Computed values

| crystal | case | functional | remark | E_slab+ads − E_slab − E_ads,free [eV] |
|---|---|---|---|---|
| GeH4 adsorbed on hydroxylated α-quartz SiO2(0001) with 9.7 geminal OH groups per nm² | coverage 0.70 per nm², intact | rev-vdW-DF2//r2SCAN+rVV10 | the same calculation in r2SCAN+rVV10 missed its lab check | -0.16 |